Computed values

Within r2SCAN meta-GGA, an O atom (neighbours Ga at 1.83 Å (which has 4 O), Zn at 1.93 Å (4 O), Zn at 1.95 Å (4 O); H at 2.14 Å; 2.14 Å from the defect) at interstitial H (charge 0; as H on metal; nearest metals Zn at 1.8 Å, In at 2.4 Å, Zn at 2.5 Å, In at 2.9 Å and Ga at 3.2 Å) in low-density a-InGaZnO4 (ρ = 5.53 g/cm³) (remark: a learned potential made the glass; this form is never the stable one in HSE06) is found to have an isotropic component of the ¹⁷O hyperfine tensor of -81.0 MHz, a principal ¹⁷O hyperfine coupling constant of smallest magnitude of -48.0 MHz, an oxygen-17 principal hyperfine parameter A of intermediate magnitude of -49.0 MHz and a largest-magnitude principal value of the ¹⁷O hyperfine tensor of -145 MHz.